Calculated properties

We ran vdW-DF3-opt1 on Ru₃Ir [P6₃/mmc, No. 194] and found that its N(E) within ~0.2 eV of E_F is 0.874 states/eV per atom.
When Ga₆Se₅S [Cm, No. 8] is calculated with rVV10, the formation energy is -0.59 eV per atom.
When ScAsTe(100) [P4/nmm, No. 129] (5.8 Å film) is calculated with PBEsol, the work function Φ is 4.58 eV.
We ran HSE06 on β-AgAlO₂(100) (13.4 Å film) and found that its surface energy per unit area is 1.13 J m⁻².
When a neutral V-on-Ni antisite in VNi2Al [P4/mmm] (32-atom cell) is calculated with OFR2, the N(E) within ~0.4 eV of E_F is 0.873 states/eV per atom.
When a neutral Ga monovacancy (VGa) in Ti₃Co₂Ga₃ [P31m, No. 157] (24-atom cell, from the pure elements) is calculated with LDA (remark: doubtful: it includes the strain energy of another functional's geometry), the defect formation enthalpy ΔH_f is 2.84 eV.
When a neutral Au-on-Ag antisite defect (AuAg) in Pd₂AuAgSn₄ [P2/m, No. 10] (32-atom cell, from the pure elements) is calculated with r²SCAN, the defect formation enthalpy ΔH_f is -0.50 eV.
When Ca₃Sc₂HfAs₆ [C2/m, No. 12] is calculated with HSE06, the calculated bandgap is 0.00 eV.
We ran r²SCAN on substitutional S on the Te site (STe) (4-fold site) in Nb₃Sb₂Te₅ [I4̄3m, No. 217] (1 in 20) and found that its unit cell dimension a is 9.860 Å, its average bond length at the dopant site (4 nearest neighbors) is 2.823 Å and its ΔV/V (per-atom volumes) is -1.043 %.
When substitutional Bi on the Te site (BiTe) (site 3 of 3) in 1T'-TaTe₂ [C2/m, No. 12] (1 in 18) is calculated with vdW-DF-cx, the N(E) within ~0.4 eV of E_F is 0.443 states/eV per atom.
When neutral interstitial N (Nᵢ) in Mn₄GeS₈ [R3̄m, No. 166] (26-atom cell) is calculated with HSE06, the total spin moment per cell is 27.02 Bohr magnetons and the largest atomic spin magnetic moment is 4.147 Bohr magnetons.
We ran r²SCAN on substitutional Mn on the vanadium site (Mn_V) in K₂H₂VOF₅ [C2/c, No. 15] (1 in 4) and found that its total spin moment per cell is 10 Bohr magnetons and its largest atomic spin magnetic moment is 3.418 Bohr magnetons.
We ran PBEsol on a neutral Zn monovacancy (VZn) in CaLa₂Zn [P4mm, No. 99] (32-atom cell, from the pure elements) (remark: doubtful) and found that its defect formation enthalpy ΔH_f is 0.87 eV.
We ran r²SCAN on substitutional W on the Mo site (WMo) in TiMoN [P4/nmm, No. 129] (1 in 8) and found that its unit cell dimension a is 3.061 Å, its length of lattice vector c is 7.595 Å, its d_avg (doped site to nearest atom) is 2.096 Å and its ΔV/V (per-atom volumes) is 0.180 %.
We ran r²SCAN on RhPt(101) [P4/nmm, No. 129] (10.2 Å film) and found that its work function Φ is 5.17 eV.
When Li₃NbO₄(100) [I4/mmm, No. 139] (10.2 Å film) is calculated with r2SCAN+D3(BJ), the calculated direct gap E_g,dir is 1.831 eV.
When Ba₂UMnS₂O₄ [I4/mmm, No. 139] is calculated with r2SCANh (remark: doubtful: it includes the strain energy of another functional's geometry), the excess enthalpy over a mechanical mixture of Fm3̄m Ba₂UMnO₆ and Fm3̄m Ba₂UMnS₆ is 34.94 meV/atom.
When substitutional Fe on the W site (FeW) (next to 7 Ta and 7 W) in Ta₇W₅ [Cmmm, No. 65] (1 in 10) is calculated with PBEsol, the N(E) within ~0.4 eV of E_F is 0.754 states/eV per atom.
We ran LDA on the (111) surface of Rb2ZrBr6 [Fm-3m] (18.4 Å film) (remark: doubtful: it includes the strain energy of another functional's geometry) and found that its surface energy per unit area is 0.09 J m⁻².
When GdCuO3 [Pnma] is calculated with r²SCAN, the electron effective mass m* is 1.27 m₀.
We ran PBEsol on Ba substituting for Cs in Cs2KMoF6 [Fm-3m] (1 in 6) and found that its substitution energy E_sub is 0.70 eV.
We ran r²SCAN on K₂PdS₂(100) [Pbam, No. 55] (6.8 Å film) and found that its calculated bandgap is 1.26 eV.
When a neutral native Sb interstitial (Sbᵢ) in Pt₁₂AuSb₃ [P4/mmm, No. 123] (32-atom cell, from the pure elements) is calculated with r2SCAN+SOC (remark: doubtful: the cell's symmetry or starting geometry may have kept it from a lower structure), the defect formation enthalpy ΔH_f is 6.87 eV.
We ran r2SCAN+SOC on substitutional Al on the Pb site (AlPb) in La₃PbC [R3̄m, No. 166] (1 in 7) (remark: doubtful: it includes the strain energy of another functional's geometry) and found that its substitution energy E_sub is 1.34 eV.